DFT results

r²SCAN+rVV10 predicts that Bi2FeTe5 in P-3m1 has a formation energy of -0.1 eV per atom.

DFT-r2SCAN predicts that Ti2Fe3Ga in P63/mmc has a bulk modulus of 143 GPa.